Calculated properties

With PBE, we obtain for Ba2 Sb1 (space group I4/mmm) a volume of 44 Å³ per atom.

With MACE-MPA-0 (machine-learned potential), we obtain for Pb2GaSbO6 (space group P4/mmm) (remark: without LO-TO splitting) a top optical phonon of 675 cm⁻¹.